DFT results

Q: What does DFT (LDA) give for a two-dimensional (2D) nanosheet of S1 Se3 Sn1 Zr1?
A: The average nearest-neighbor distance ⟨d$_{NN}$⟩ is 2.588 Å, the thickness t measured between outermost atomic centres is 3.251 Å, the length of lattice vector a is 3.653 Å, the length of lattice vector b is 6.578 Å, the average distance d$_{avg}$ from Se to the 3 nearest atoms is 2.694 Å and the average distance d$_{avg}$ from S to the 3 nearest atoms is 2.558 Å.